Computed values

- BiSe₆Tl₃Y₂ [C2/m, no. 12]: r²SCAN+rVV10 shifted to the HSE06 gap b-axis refractive index at 589 nm 3.55, RI at 589 nm (almost normal to the bc plane) 3.62, refractive index at 589 nm at 5° to the c axis 3.75
- Pt₆RhZr [P4/mmm, no. 123]: r2SCAN meta-GGA interband ε2 at 0.5 eV 97, interband ε2 at 0.75 eV 77, interband ε2 at 1 eV 42, interband ε2 at 1.25 eV 30, interband ε2 at 1.5 eV 29, interband ε2 at 2 eV 36
- BiNi₂O₆Sb [R3, no. 146]: r²SCAN+U modulus of the Ni atomic spin moment with SO coupling 1.68 Bohr magnetons
- LiFeV(P2O7)2 [P1]: r²SCAN+U shifted to the HSE06 gap direct absorption onset at α = 1 μm⁻¹ 3.29 eV, calculated offset of the absorption onset above the band gap 0.27 eV, direct absorption onset at α = 10 μm⁻¹ 3.89 eV, direct absorption coefficient at 589 nm 0.00 per μm, ideal solar cell efficiency for a 0.5 μm thick absorber with direct absorption only 2.1 %